DFT results

[r2SCAN meta-GGA] SiC (P63mc), 4H polytype, in compression along [10-10], other stresses relaxed: Si-C bond length (most elongated or least shortened bond) under a compressive strain of 0% = 1.882 angstrom, Si-C bond length (most elongated or least shortened bond) under a compressive strain of 0.8% = 1.880 angstrom, Si-C bond length (most elongated or least shortened bond) under a compressive strain of 2% = 1.876 angstrom, Si-C bond length (most elongated or least shortened bond) under a compressive strain of 4% = 1.871 angstrom, Si-C bond length (most elongated or least shortened bond) under a compressive strain of 6% = 1.865 angstrom, Si-C bond length (most elongated or least shortened bond) under a compressive strain of 8% = 1.863 angstrom